Computed values

CHGNet 0.3.0 (machine-learned potential) run on YGe3 (Cmcm, #63), +2% uniaxial strain along [010] (remark: without LO-TO splitting) finished: highest zone-center phonon frequency = 188 cm-1
SevenNet-0+D3(BJ) (machine-learned potential) run on TlRbHgTe (F-43m, #216) (remark: without LO-TO splitting) finished: highest zone-center phonon frequency = 84 cm-1
GGA-PBEsol run on Ga3AlNAs3 (Pm, #6) (remark: without LO-TO splitting) finished: highest zone-center phonon frequency = 510 cm-1
HSE run on La2InGe (P4/mmm, #123) (remark: without LO-TO splitting) finished: highest zone-center phonon frequency = 151 cm-1
SevenNet-0 (machine-learned potential) run on CaCu2SiSe4 (I-42m, #121) (remark: doubtful: it relaxed to a cell whose proportions differ from the given one's by over 8%; without LO-TO splitting) finished: highest zone-center phonon frequency = 384 cm-1
GGA-PBEsol run on Ba3SrO4 (Pm-3m), +3% shear strain between [110] and [001] (remark: without LO-TO splitting) finished: highest zone-center phonon frequency = 221 cm-1
HSE03 run on InPd (P63/mmc, #194) (remark: without LO-TO splitting) finished: highest zone-center phonon frequency = 185 cm-1
HSE run on BeZn2STe2 (P63mc, #186), +1.5% biaxial strain in the (11-20) plane (remark: without LO-TO splitting) finished: highest zone-center phonon frequency = 572 cm-1